Calculated properties

r2SCAN+rVV10 gives polar orthorhombic (Pca21) ZrO2 with N on 3.12% of the anion sites and compensating vacancies on 1.56% of the O sites ((111) film at -2% biaxial strain, Zr32O61N2 cell, uniform polarization reversal with the polar and spacer layers swapping roles) a saddle-point volume per cation site of 33.59 Å³ and a theoretical energy gap (at the transition state) of 3.28 eV.
harmonic transition-state theory on r2SCAN+rVV10//rev-vdW-DF2 predicts that the splitting of surface-bound SiH3N(CH3)2 into adsorbed SiH2N(CH3)2 and one hydrogen adatom on the silicon-terminated (112) face of tetragonal MoSi2 precovered with 8.1 chlorine atoms per square nanometer (in-plane cell area 1.24 nm²) (remark: the same calculation in rev-vdW-DF2 missed its lab check on clean surfaces' barriers; the layer has a lower arrangement that the search missed; the saddle has no imaginary mode on a rigid slab; the surface itself rearranges; may include a further rebuilding of the surface; may be too fast, as any rise to the separated fragments isn't counted) has a log10 of the reactive sticking coefficient at 300 °C, neglecting site blocking by the layer of -15.9.
r2SCAN meta-GGA gives a Zn atom (neighbours O at 1.97, 1.98, 2.07, 2.23 and 2.29 Å; nearest metal Zn at 2.88 Å; 2.5 Å from the defect) at interstitial H (charge +1; as a hydroxyl; nearest metals Zn at 2.3 Å, Zn at 2.4 Å, Zn at 2.5 Å, Ga at 2.8 Å and Zn at 2.8 Å) in In-Ga-Zn oxide (amorphous, 1:3:6 metal atomic ratio) (remark: not checked against measurements; a learned potential made the glass; without the cell's charged background, about 0.2 eV higher per unit of positive charge; with the core hole its sign may differ) an initial-state Zn 1s core-level binding energy shift relative to the Zn average in the defect-free film of 0.32 eV and an initial-state Zn 1s core-level binding energy shift relative to the same atom in the defect-free structure of 0.48 eV.
r2SCAN+rVV10//rev-vdW-DF2 gives the reaction Al(CH3)3* → Al(CH3)2* + CH3* on Al/Ni-terminated NiAl(110) precovered with 5.3 CH3 per nm² (0.94 nm² cell) (remark: the same calculation in rev-vdW-DF2 missed its lab check on clean surfaces' barriers; the saddle has no imaginary mode on a rigid slab) an Ea,rev (from separately adsorbed products) of 0.51 eV.
binary-encounter-Bethe (BEB) theory on Hartree-Fock orbitals with an ωB97M-V threshold gives gaseous Cu(acac)(PMe3) (name: (acetylacetonato)(trimethylphosphine)copper) (remark: not checked against measurements; its ionization threshold is unsure) a maximum total electron-impact ionization cross section of 28.2 Å² and a peak position of the electron-impact ionization cross section of 86 eV.
HSE06 hybrid DFT gives a Mg atom occupying a Zn lattice site paired with F in an interstitial position in InGaZnO4 (P2/m, no. 10) (cation-ordered structure, total magnetic moment 1 μB for q = 0 and 0 μB for q = -1) (remark: the same atoms are lower as another defect) a (0/-) acceptor level above the valence band of 0.92 eV and a (0/-) acceptor level below the conduction band of 2.10 eV.
HSE06//r2SCAN+rVV10 gives initially clean GaAs(110) with 2.2 adsorbed HCl molecules per nm² (surface area of 1.35 nm² per cell) (remark: r2SCAN+rVV10 missed its lab check on level shifts) an Ev of the slab's upper half relative to E_vac of -6.02 eV and a CBM of the slab's upper half vs. vacuum of -4.20 eV.
HSE06 hybrid DFT gives H interstitial near the interface of SiO2 and Si0.5Ge0.5(001) strained to Si (on the a-SiO2 side, 5.4 Å from interface 1, bonds: 1 O at charge +1, 1 Si at charge -1) (remark: one site in one model; its depth differs with its charge) a net spin magnetic moment in charge state -1 of 0.00 μB, a nearest-neighbor distance of the H atom, to Si, charge state -1 of 1.510 angstrom and a net atomic charge on the H atom from IAO population analysis, charge state -1 of -0.27 e.
PBE0-D3(BJ)//ωB97X-D3(BJ) predicts that gaseous Sn(hmds)(OH) (name: (bis(trimethylsilyl)amido)(hydroxo)tin) (remark: not checked against measurements) has a vertical ionization energy of 8.17 eV, an adiabatic IE of 7.60 eV, a vertical EA of 0.47 eV, an adiabatic electron affinity EA_ad of 0.91 eV and a vertical detachment energy of the anion of 1.32 eV.
HSE06 ΔSCF on r2SCAN geometries gives an In atom (with a share of the trapped electrons; neighbours O at 2.10, 2.10 and 2.34 Å; H at 2.39 Å; nearest metal In at 2.78 Å; 1.41 Å from the defect) at an O vacancy holding one H (charge -1; as H on metal; the missing O was bonded to 2 In and 1 Zn; nearest metals In at 1.4 Å, In at 2.0 Å, Zn at 3.1 Å, Zn at 3.2 Å and In at 3.7 Å) in non-crystalline In-Zn oxide of metal composition In:Zn = 2:1 (remark: not checked against measurements; a learned potential made the glass; metals trap two of the electrons, and in HSE06 such forms are almost never as stable as charge +1; includes a lasting rearrangement of the glass; without the cell's charged background, about 0.2 eV higher per unit of positive charge) a core-electron binding energy shift ΔCEBE of In 3d from the In mean in the defect-free film of 0.16 eV.
rev-vdW-DF2//r2SCAN+rVV10 predicts that the reaction Pt(MeCp)Me3 → Pt(MeCp)Me2* + Me* (dissociative adsorption) on Rh(111) clean surface (A = 0.99 nm² per surface cell) (remark: r2SCAN+rVV10 missed its lab check on barriers; a barrierless path may exist; a lower path may exist; its electronic state is in doubt; r2SCAN+rVV10's magnetism here may be an artefact) has a ΔE‡ (from the adsorbed state) of 0.57 eV, a ΔETS with reactants at infinite separation as reference of -0.32 eV, a reverse activation barrier Ea(rev) of 0.17 eV and a ΔE‡_overall, largest rise from any state to a subsequent one of 0.57 eV.
HSE06 (partly with r2SCAN force constants) + T-matrix and Boltzmann transport gives a Zn atom occupying a Si lattice site in beta-Si3N4 (1×10^20 uncharged defects per cm³, each with 2 unpaired electrons, mean over directions) (remark: the same calculation in r2SCAN missed its lab check; leaves out scattering by the defect's spin or reorientation; may not be converged in the phonon mesh; this method makes the pure crystal's conductivity far too high; the force constants are rough) a lattice thermal conductivity κL at 200 K of 91.2 W m-1 K-1, a lattice thermal conductivity κL at 400 K of 53.9 W m-1 K-1 and a lattice thermal conductivity κL at 600 K of 40.3 W m-1 K-1.
DD-PBE0 on HSE06 geometries predicts that a C atom occupying an O lattice site paired with a F atom occupying an O lattice site in ferroelectric orthorhombic HfO2 (charge 0, spin 1/2, on the O site with 3 Hf at a mean 2.10 Å and the O site with 4 Hf at a mean 2.18 Å, about C1 symmetry, nucleus: O with 3 Hf at 2.07 to 2.12 Å, 4.27 Å from the atom with the most spin) (remark: this charge is never the stable one; the electron may be partly the host's own) has a ¹⁷O A_iso of -10.8 MHz, a ¹⁷O dipolar hyperfine coupling T (A∥ = a_iso + 2T) of -3.11 MHz, a nuclear quadrupole coupling constant of ¹⁷O of 1.82 MHz and a Voronoi spin population of the atom of 0.018 electrons.
transition-state theory on rev-vdW-DF2//r2SCAN+rVV10 predicts that the reaction SiHCl2* → SiHCl* + Cl* (decomposition of an adsorbed fragment; the group's Cl moves to a surface Si atom that is three or more bonds from its site, and its Si atom bonds to a surface Si atom that is two bonds from its site) at the two atoms of one dimer (Si-SiHCl2 and Si-H) on otherwise clean Si(001)-(2×1) surface (A = 2.36 nm² per surface cell) (remark: r2SCAN+rVV10 missed its lab check on barriers; a state with two lone dangling bonds may have a lower, spin-polarized form; the reference surface relaxed to a lower form) has a log10 k (k in s⁻¹) at 400 °C of 8.4, a log10 k (k in s⁻¹) at 600 °C of 9.3, a log10 k (k in s⁻¹) at 800 °C of 9.9 and a log10 k (k in s⁻¹) at 1000 °C of 10.3.
RPBE on rescaled PBEsol geometries predicts that the close-packed A-step edge (square microfacet) on the (111) face of Ni (Fm-3m, no. 225) (non-reconstructed (112) vicinal slab, 1 ML step height, 5.7 Å terrace width) (remark: such dipoles came out smaller than the few measured ones) has a dipole moment per step-edge period μ_step (positive for a work function decrease) of 0.115 D.
r2SCAN with HSE06 band edges gives Cu on Zn's site in Zn4SeS3 (P-43m) (an ordered alloy, in the growth that favours it most, with chemical potentials relative to the elements of -0.15 eV for Cu and -1.44 eV for Zn) (remark: not checked against measurements) an E_form at the VBM (q = 0) of 0.68 eV and an E_form at the VBM (q = -1) of 1.72 eV.
HSE06 on r2SCAN geometries gives a Zn atom (neighbours O at 1.85, 1.87 and 2.10 Å; nearest metal Zn at 2.64 Å; 2.03 Å from the defect) at an O vacancy with one H 3.5 Å away (charge 0; as H on metal; the missing O was bonded to 1 Ga and 3 Zn; the metals nearest to the vacant site are Zn at 1.6 Å, Zn at 2.0 Å, Zn at 2.0 Å, Zn at 2.2 Å and Zn at 3.2 Å) in amorphous In-Ga-Zn oxide (In:Ga:Zn = 2:1:3) (remark: not checked against measurements; a learned potential made the glass; the isotropic part lacks core polarization; this form is never the stable one in HSE06) a ⁶⁷Zn Fermi contact coupling constant of 46.3 MHz, a ⁶⁷Zn hyperfine coupling Axx (smallest-magnitude principal value) of 38.1 MHz, a principal ⁶⁷Zn hyperfine coupling constant of intermediate magnitude of 42.5 MHz and a ⁶⁷Zn hyperfine coupling Azz (largest-magnitude principal value) of 58.1 MHz.
transition-state theory with Eckart tunneling on ωB97M-V//ωB97X-D3(BJ) gives the protonolysis reaction Al(CH3)3(g) + CH3CH2OH(g) → Al(CH3CH2O)(CH3)2(g) + CH4(g) (remark: this method missed its lab check on rates; overstated, as the saddle lies below the reactants) a high-pressure-limit log₁₀(reaction efficiency per collision) at 100 °C of -2.8, a high-pressure-limit log₁₀(reaction efficiency per collision) at 200 °C of -3.3, a high-pressure-limit log₁₀(reaction efficiency per collision) at 300 °C of -3.6 and a high-pressure-limit log₁₀(reaction efficiency per collision) at 400 °C of -3.8.
r2SCAN+rVV10 with PBEsol's Born charges and ε∞ gives perovskite-type BaTiO3 in which strontium replaces 4 of the barium atoms and hafnium replaces 4 of the titanium atoms in 8 formula units (one SQS supercell relaxed to zero stress, P1 symmetry, apc ≤ bpc ≤ cpc, monodomain, fixed-strain response at T = 0 K) (remark: this method missed its lab check; the cell is polar, so this may be a frozen ferroelectric's response) an orientationally averaged static dielectric constant of 52.5, a static dielectric constant ε0 in the a direction of 51.4, a static εr along b of 56.1 and a static permittivity εc of 50.0.
r2SCAN+rVV10//rev-vdW-DF2 predicts that C2H4 on the (111) surface of iridium precovered with 5.8 nitrogen atoms per nm² (in-plane cell area 1.03 nm²) (remark: the same calculation in rev-vdW-DF2 missed its lab check on clean surfaces) has a binding energy to the surface (negative if bound) of -1.37 eV and a change in adsorption energy relative to the clean surface (positive = weaker binding) of 0.23 eV.
r2SCAN meta-GGA predicts that an O atom (bonded to 3 In; 3.11 Å from the defect) at an O vacancy holding two H (charge +2; as one H on metal and a hydroxyl; the missing O was bonded to 2 In and 1 Ga; nearest metals Ga at 1.9 Å, In at 2.2 Å, In at 2.2 Å, In at 3.4 Å and In at 3.7 Å) in non-crystalline In-Ga oxide of metal composition In:Ga = 2:1 (remark: not checked against measurements; a learned potential made the glass; without the cell's charged background, about 0.2 eV higher per unit of positive charge; with the core hole its sign may differ) has an initial-state O 1s core-level binding energy shift relative to the O average in the defect-free film of -0.19 eV and an initial-state O 1s core-level binding energy shift relative to the same atom in the defect-free structure of 0.21 eV.
r2SCAN meta-GGA predicts that NbN (Fm-3m, no. 225) (isotropic in-plane tensile strain, (111) orientation, out-of-plane lattice spacing optimized) (remark: in r2SCAN the structure is unstable, or nearly so, even before it's strained) has a volume strain εV at 0.8% in-plane biaxial strain of 0.5 %, a volume strain εV at 2% in-plane biaxial strain of 1.5 %, a volume strain εV at 4% in-plane biaxial strain of 3.4 %, a volume strain εV at 6% in-plane biaxial strain of 5.3 %, a volume strain εV at 8% in-plane biaxial strain of 7.0 % and a volume strain εV at 10% in-plane biaxial strain of 8.4 %.
collision-limit rate theory on PBE0-D3(BJ)//ωB97X-D3(BJ) predicts that the gas-phase protolysis Ti(CH3O)3Br + CH3OH → Ti(CH3O)4 + HBr (remark: the same calculation in ωB97M-V missed its lab check on rates; no saddle was found, and the real rate may be far lower; a second search found a slower path, over a saddle) has a base-10 logarithm of an upper limit to the limiting high-pressure rate constant k∞ in cm³ molecule⁻¹ s⁻¹ at 100 °C of -15.6, a base-10 logarithm of an upper limit to the limiting high-pressure rate constant k∞ in cm³ molecule⁻¹ s⁻¹ at 200 °C of -14.4, a base-10 logarithm of an upper limit to the limiting high-pressure rate constant k∞ in cm³ molecule⁻¹ s⁻¹ at 300 °C of -13.7 and a base-10 logarithm of an upper limit to the limiting high-pressure rate constant k∞ in cm³ molecule⁻¹ s⁻¹ at 400 °C of -13.1.
HSE06 hybrid DFT predicts that Ge on Al's site next to Mg on Al's site in wurtzite AlN (P63mc) (charge -1, spin 1/2, about C1 symmetry, nucleus: Al with 4 N at 1.84 to 1.90 Å, 3.22 Å from the atom with the most spin) (remark: this charge is never the stable one; the isotropic part lacks core polarization) has an aluminum-27 A-tensor principal value closest to zero of 20.0 MHz, a principal ²⁷Al hyperfine coupling of second-largest magnitude of 20.1 MHz and a ²⁷Al principal hyperfine constant Aii (largest in magnitude) of 26.4 MHz.